Calculated properties

DFT (r2SCAN) gives the (11-20) surface of YInO3 (P63cm) a surface energy γ of 1.03 J m⁻².